compound & space group & system & functional & result & experiment \\
\hline
As4 Cs1 Sr4 Y1 & No. 14 & - & r2SCAN meta-GGA & ΔHf -1.23 eV atom⁻¹ & - \\
Al1 Be2 Li1 P2 Se1 & No. 173 & - & r2SCAN meta-GGA & mass density 2.83 g/cm^3; E_compound − E_competing phases 87 meV/atom; cohesive energy 3.84 eV atom⁻¹ & - \\
Ga1 Na1 Sn7 & No. 215 & - & r²SCAN+rVV10 & bulk elastic modulus 44 GPa & - \\
Fe5 Ga1 & No. 65 & - & r2SCAN meta-GGA & highest magnetic moment on any atom 2.82 Bohr magnetons; saturation magnetisation μ_0M_s 2.11 T; absolute value of the spin polarization at EF 34 %; energy of the lowest non-ferromagnetic order relative to the ferromagnetic state 82 meV per magnetic atom & - \\
Bi1 Fe2 O6 Sb1 & No. 36 & - & r²SCAN+U & E_compound − E_competing phases 61 meV/atom & - \\
strontium fluorotitanate & No. 132 & - & HSE06 hybrid DFT & calculated Eg 6.90 eV & - \\
B1 Fe4 Lu1 & No. 191 & - & r2SCAN meta-GGA & net magnetic moment μ 1.40 μ_B/atom & saturation moment per atom 0.87 μB (CeCo4B type, 4.2 K) \\
Mn3 Nb1 Zn1 Zr1 & No. 164 & - & r2SCAN meta-GGA & volume per atom 15.8 Å³ per atom & - \\
Co1 Rh1 Sn1 V1 & No. 216 & - & r2SCAN meta-GGA & volume per atom 14.5 Å³ per atom & - \\
Au1 La3 O6 & No. 2 & spin-paired calculation & r2SCAN meta-GGA & volume per atom 17.1 Å³ per atom & - \\
O4 Se2 W3 & No. 176 & - & r²SCAN+rVV10 & ΔHf -1.58 eV atom⁻¹ & - \\
Ni3IrSb8 & P2/m & - & r2SCAN meta-GGA & volume per atom 21.6 Å³ per atom & - \\